Simulation summary

Compound, Case, Method, Result
gaseous PdF(hfac), name: fluoro(hexafluoroacetylacetonato)palladium, ωB97X-D3(BJ), Hirshfeld charge on the Pd atom 0.75 e; Hirshfeld charge on the lone F on the central Pd -0.42 e; Hirshfeld charge on the hexafluoroacetylacetonato ligand -0.33 e
gaseous Pd(NH2)(hfac)⁻, "doublet, anion of: amido(hexafluoroacetylacetonato)palladium", ωB97X-D3(BJ), Hirshfeld charge on the Pd atom 0.35 e; Hirshfeld charge on the amido ligand -0.52 e; Hirshfeld charge on the hexafluoroacetylacetonato ligand -0.84 e; Hirshfeld spin population on the Pd atom 0.80; Hirshfeld spin population on the amido ligand 0.14; Hirshfeld spin population on the hexafluoroacetylacetonato ligand 0.06